DFT results

* dried amorphous SiO2, with strained, exposed Si and 1.4 free OH per nm², Si atom (in Cl3Si; bonded to 3 Cl, and to O of the surface) of reacted SiHCl3 (split into Cl3Si (on O) and H (on Si)), coverage 0.69 per nm²: PBEsol ΔSCF on r2SCAN+rVV10 geometries (remark: not checked against measurements; one small patch, and a learned potential made the glass; the surface is metastable, as it has a lower form; other products may be lower) Si 2p3/2 core-level binding energy shift ΔE_B referenced to Si coordinated by H and 3 Cl in the free SiHCl3 molecule -0.29 eV